When the (112̄0) facet of Bh-ordered CoPt (8.0 Å thick) is calculated with PBE (remark: doubtful: it includes the strain energy of another functional's geometry), the surface energy is 2.4 J/m2.

When the (11-20) surface of Cd3HgSeTe3 (R3m) (6.8 Å film) is calculated with PBEsol, the mean distance to the nearest neighbour is 2.715 Å, the distance between the film's outermost nuclei is 5.064 Å and the shortest distance between two atoms is 2.591 Å.